Simulation summary

CuS in F-43m by DFT (PBE) => net magnetic moment μ 0.00 Bohr magnetons per atom
LuZrCl7 in P21/m by DFT (PBE) => volumetric mass density 2.58 g/cm^3, formation energy with respect to competing phases 41 meV per atom, crystal binding energy relative to isolated atoms 4.28 eV atom⁻¹